DFT results

With r2SCAN, we obtain for TbNbO4 [P2/c] a formation energy of -3.47 eV per atom. With HSE06, we obtain for CsTl4Al5Ge5O20 [P-4] a formation energy of -2.10 eV per atom. Calculations on BaMo3S3 [P63/m] with r2SCAN yield a formation energy of -1.08 eV per atom. With r2SCAN+rVV10, we obtain for ScSb3O6 [P21] a formation energy of -2.00 eV per atom. Calculations on corundum-type Ga2O3 with HSE06 yield a formation energy of -1.93 eV per atom. In the lab, Ga2O3 (C2/m) shows a formation enthalpy of -1080 kJ/mol (298 K). Calculations on V6GaAs [Pm-3] with r2SCAN+rVV10 yield a formation energy of -0.40 eV per atom. With r2SCAN, we obtain for HfTiTaNbCN3 [Pmmm] a formation energy of -1.36 eV per atom. Calculations on Zn(OH)2·H2O [P31c] with r2SCAN yield a formation energy of -1.15 eV per atom. With r2SCAN, we obtain for SrPbTiSnS6 [P21/m] a formation energy of -1.22 eV per atom. With PBEsol, we obtain for Ni5CoS4 [C2] a formation energy of -0.45 eV per atom. Calculations on MgPt2O4 [I41/a] with r2SCAN yield a formation energy of -1.22 eV per atom. With r2SCANh, we obtain for Ba15SrBi8Al8O48 [F-43m] a formation energy of -2.44 eV per atom.